Mo substituting for Al at the coincidence interface of NiAl(110) with O-terminated α-quartz SiO2(0001), substituting on the most open Al site, one solute atom per 1.74 nm², matched at 15:8 surface cells, rotated by 30°, SiO2 strained by 2.9% and 0.8% / r2SCAN meta-GGA (remark: not checked against measurements; an idealized interface, with no sites tried inside the SiO2; the partner has distorted) / segregation energy relative to a substitutional site in bulk NiAl (negative = favorable segregation) -0.07 eV